According to HSE06, Cd<sub>5</sub>S<sub>6</sub>SeZn<sub>2</sub> in R3m has an a of 4.093 Å and a unit-cell parameter c of 70.48 Å. According to r2SCAN, substitutional Lu on the Sc site (Lu<sub>Sc</sub>) (next to 8 Sc and 4 Zr) in MgSc<sub>4</sub>Zr in P4/mmm (1 in 16) has an a of 3.254 Å, a unit-cell parameter c of 13.75 Å, an average bond length at the dopant site (12 nearest neighbors) of 3.279 Å and a volumetric strain based on volume per atom of 0.709 %. According to r2SCAN, substitutional As on the Si site (As<sub>Si</sub>) in C54 Si<sub>2</sub>Ti in Fddd (1 in 24) has an a of 4.785 Å, a b-axis lattice constant of 8.240 Å, a unit-cell parameter c of 8.537 Å, an average bond length at the dopant site (10 nearest neighbors) of 2.697 Å and a volumetric strain based on volume per atom of 0.489 %. At the r2SCAN level, CdAs4 in P21/c shows an a of 5.495 Å, a b-axis lattice constant of 5.552 Å and a unit-cell parameter c of 8.134 Å. At the r2SCAN level, Ag<sub>3</sub>InSc<sub>3</sub>Se<sub>8</sub> in R-3m shows an a of 7.821 Å and a unit-cell parameter c of 19.59 Å. At the r2SCAN level, Si substituting for Ga (site 3 of 3) in Ga3AlNP3 in Pmm2 (1 in 12) shows an a of 3.695 Å, a b-axis lattice constant of 3.698 Å, a unit-cell parameter c of 10.40 Å, an average bond length at the dopant site (4 nearest neighbors) of 2.255 Å and a volumetric strain based on volume per atom of -0.192 %. At the r2SCAN level, substitutional Cl on the S site (Cl<sub>S</sub>) (site 2 of 4) in S<sub>6</sub>Sn<sub>3</sub>Te<sub>2</sub>Zr in Cm (1 in 12) shows an a of 13.24 Å, a b-axis lattice constant of 7.987 Å, a unit-cell parameter c of 7.334 Å, an average bond length at the dopant site (3 nearest neighbors) of 2.845 Å and a volumetric strain based on volume per atom of 1.942 %. According to r2SCAN, substitutional Zn on the In site (Zn<sub>In</sub>) in B<sub>2</sub>CaInO<sub>6</sub> in R-3 (1 in 4) has an a of 4.885 Å, a unit-cell parameter c of 16.49 Å, an average bond length at the dopant site (6 nearest neighbors) of 2.062 Å and a volumetric strain based on volume per atom of -1.529 %. At the r2SCAN level, Ge<sub>2</sub>NY<sub>4</sub> in I4/mmm shows an a of 4.575 Å and a unit-cell parameter c of 15.27 Å. According to HSE06, CoRb<sub>2</sub>S<sub>2</sub> in Ibam (remark: not the ground state) has an a of 7.014 Å, a b-axis lattice constant of 13.19 Å and a unit-cell parameter c of 6.302 Å. According to r2SCAN, substitutional Au on the Rh site (Au<sub>Rh</sub>) in cubic Laves phase LaRh<sub>2</sub> (1 in 16) has an a of 7.678 Å, an average bond length at the dopant site (6 nearest neighbors) of 2.738 Å and a volumetric strain based on volume per atom of 1.042 %. At the r2SCAN level, substitutional Ca on the Hf site (Ca<sub>Hf</sub>) (14-fold site) in AlHf<sub>3</sub>N in Cmcm (8.33% Ca) shows an a of 3.321 Å, a b-axis lattice constant of 11.37 Å, a unit-cell parameter c of 8.995 Å, an average bond length at the dopant site (2 nearest neighbors) of 2.407 Å and a volumetric strain based on volume per atom of 2.193 %.